Calculated properties

GGA-PBEsol predicts that the (100) surface plane of RbCsSb₂S₄ in C2 (15.8 Å film) has an electron affinity of 2.47 eV.
HSE gives a sheet of SnPbSe₂ in R3m (1 layer) (remark: doubtful) an electron affinity of 4.88 eV.
vdW-DF3-opt1 gives the (11-20) surface of La2ZnPtO6 in R-3 (11.4 Å film) an electron affinity of 4.87 eV.
rVV10 gives a sheet of WFeO₄Cl in P4/nmm (1 layer) (remark: not the ground state) an electron affinity of 6.71 eV.
mTASK predicts that I at the Cl position in a sheet of scandium oxychloride (ScOCl) (1 in 8) (remark: doubtful) has an electron affinity of 3.03 eV.
DFT-LDA gives the (100) surface of Bi2Se2Te in Immm (10.6 Å film) an electron affinity of 4.85 eV.
HSE gives the (100) surface plane of Zn₄HgS₃Se₂ in Imm2 (3.9 Å film) an electron affinity of 3.38 eV.
GGA-PBEsol predicts that a (001) film of PbF₃ (about 9 Å thick) has an electron affinity of 6.00 eV.